DFT results

crystal, theory, shear modulus of elasticity [GPa], Young's modulus (Y) [GPa]
L21 Ni₂VGa, r²SCAN, 47.5, 132